DFT results

[PBEsol] HgBa2Te2F2 in P-4m2: second-order elastic constant C13 = 34.24 GPa, second-order elastic constant C33 = 44.40 GPa, second-order elastic constant C44 = 24.27 GPa, polycrystalline Poisson's ratio ν (Hill average) = 0.299, longitudinal wave velocity of the polycrystalline aggregate = 3.204 km/s, polycrystalline transverse sound velocity = 1.715 km/s